Calculated properties

Crystal, Space group, System, Method, Remark, Result
beta-Ga2O3, "C2/m, #12", "Sn–vacancy defect pair (Sn_Ga–V_Ga), charge -1, spin 1/2, on the Ga site with 4 O at a mean 1.84 Å and the Ga site with 4 O at a mean 1.84 Å, about Cs symmetry, nucleus: Ga with 6 O at 1.93 to 2.11 Å, 1.99 Å from the atom with the most spin, mean of 2 alike", DD-PBE0 on HSE06 geometries, this charge is never the stable one; the isotropic part lacks core polarization, Fermi contact term for ⁶⁹Ga -83.1 MHz; Ga-69 dipolar hyperfine constant A_dip (A∥ = A_iso + 2A_dip) -0.77 MHz
GaAs, -, "Ga-site Ta, charge +1, spin 1/2, about D2d symmetry, nucleus: Ga with 4 As at 2.45 Å, 8.02 Å from the atom with the most spin, mean of 8 alike", DD-PBE0 on HSE06 geometries, the isotropic part lacks core polarization, Fermi contact term for ⁶⁹Ga 5.35 MHz; Ga-69 dipolar hyperfine constant A_dip (A∥ = A_iso + 2A_dip) 0.26 MHz
"shorted Hf0.5Zr0.5O2-based FeCAP (Pca21 phase, (111) orientation) with Ir(111) electrodes", -, "6 cation planes thick, ordered alloy, fcc Ir strained to fit the film, abrupt single-domain model, polarization counted from cubic fluorite, polarized from bottom to top, with one O vacancy just above cation plane 1 from the bottom (by its place in the cubic fluorite), on a site that is threefold in the bulk, one per 45 Å², neutral cell, planes counted from the interface that the polarization points away from", r2SCAN+rVV10, not checked against measurements, "avg. cation Bader charge, cation plane no. 1 2.53 e; avg. cation Bader charge, cation plane no. 2 2.67 e; avg. cation Bader charge, cation plane no. 3 2.67 e; avg. cation Bader charge, cation plane no. 4 2.67 e; avg. cation Bader charge, cation plane no. 5 2.67 e; avg. cation Bader charge, cation plane no. 6 2.55 e"
amorphous In-Ga-Zn-O (In:Ga:Zn = 5:1:6), -, "In atom (bonded to 5 O; 2.85 Å from the defect) at an O vacancy holding one H (charge -1; as H on metal; the missing O was bonded to 3 In and 1 Ga; nearest metals In at 2.2 Å, In at 2.6 Å, Ga at 2.7 Å, In at 2.8 Å and In at 3.3 Å)", LAK on r2SCAN geometries, "such values missed their lab check, which had only other elements; a learned potential made the glass; it may ionize in a larger cell; metals trap two of the electrons, and in HSE06 such forms are almost never as stable as charge +1", indium-115 quadrupolar coupling C_Q 146 MHz
α-Al2O3, R-3c, "Ga on Al's site next to Zn on Al's site, charge 0, spin 1/2, about C1 symmetry, nucleus: O with 2 Al at 1.81 to 1.89 Å, 1 Zn at 1.91 Å and 1 Ga at 2.01 Å, 4.1 Å from the atom with the most spin", DD-PBE0 on HSE06 geometries, "HSE06, which gave the structure, may spread the hole too far", ¹⁷O A_iso -6.88 MHz; A_dip(¹⁷O) (A∥ = A_iso + 2A_dip) -4.69 MHz; ¹⁷O CQ 2.22 MHz; ∫(ρ↑ − ρ↓) dV over the atom's Voronoi cell 0.026 electrons
monoclinic ZrO2, P21/c, "vanadium (V, which isn't a vacancy) on Zr's site, net spin 0 μB at charge +1 and 1 μB at charge 0", HSE06, such values missed their lab check, "spectral width of the emission at T = 0 K (e⁻ capture, initial q = +1) 0.60 eV"
InP, -, "Se–H defect pair (Se_P–H_i), charge 0, atom: P with 4 In at 2.53 to 2.57 Å, 3.1 Å from the defect", r2SCAN, -, ground-state q_Bader(P) -0.82 e; defect-induced change in the Bader charge on phosphorus 0.00 e
reaction Ti(N(CH3)2)3Cp(g) + 2 SiH3CH3(g) → TiSi2(s) + 3 CH3NCH2(g) + 7/3 CH3CCH(g) + 16/3 H2(g), -, -, ωB97M(2) with measured sublimation enthalpies and rev-vdW-DF2's formation energy of the solid, the same calculation in ωB97M-V missed its lab check, reaction enthalpy ΔH at T = 298 K 7.73 eV
"WOF3 adsorbed on (112)-oriented, Si-terminated tetragonal WSi2 after prior adsorption of 12.1 O atoms/nm²", -, A = 1.24 nm², r2SCAN+rVV10//rev-vdW-DF2, "the same calculation in rev-vdW-DF2 missed its lab check on clean surfaces; the surface itself rearranges; the layer rearranges into a higher form than its reference, and a lower one may exist; an adsorbed state may be short-lived; may include a further rebuilding of the surface", coverage-induced change in adsorption energy from the clean surface (positive if weaker) 1.25 eV
β-Si3N4(0001) functionalized with NH2 at 6.0/nm² and NH at 6.0/nm², -, "band of the symmetric N-H stretch of weakly hydrogen-bonded NH2 bonded to Si (2 modes per cell) at the reacting site after the step Ru(dmbd)(CO)3 → Ru(dmbd)(CO)2* + CO (dmbd = 2,3-dimethylbutadiene), simulation cell of 1.5 nm²", r2SCAN+rVV10, such values missed their lab check in r2SCAN+rVV10; the product may have lower forms, harmonic vibrational frequency (intensity-weighted average) 3516 cm^-1; ω_harm (D in place of H) 2542 cm^-1
amorphous InGaZnO4 of low density (4.75 g/cm³), -, "O atom (bonded to 1 In, 1 Ga and 2 Zn; 3.19 Å from the defect) at two interstitial H from a split H2 (charge 0; as one H on metal and a hydroxyl; the metals nearest to either H are In at 1.7 Å, Zn at 2.4 Å, Zn at 2.4 Å, In at 2.8 Å and Zn at 3.4 Å)", LAK on r2SCAN geometries, such values missed their lab check; a learned potential made the glass; the structure isn't a minimum in HSE06, ¹⁷O quadrupolar coupling constant C_Q -3.26 MHz
aqueous [Cd(H2PO4)2(H2O)4], -, "octahedral, singlet, ligand bound by 2 phosphoryl O, protonated at phosphoryl O ×4; ligand, in any protonation state: phosphate", B3LYP-D4/C-PCM with 12 explicit outer waters, -, mean length of the Cd–O bonds to the ligand's phosphoryl donors 2.333 angstrom; d_avg(Cd–OH₂) 2.351 angstrom; count of donated hydrogen bonds to outer-sphere water 8; no. of H-bonds accepted from outer H₂O 8